compound  symmetry  case  method  remark  result
TaPt  Pm-3m  -  r²SCAN  doubtful: two programs disagree under PBEsol  index of refraction at 589 nm 0.658; index of refraction at 193 nm 2.284; extinction coefficient at 193 nm 2.804
Al5PSb4  I-4  at 3 GPa  mBEEF  -  volume per atom 26.1 Å3/atom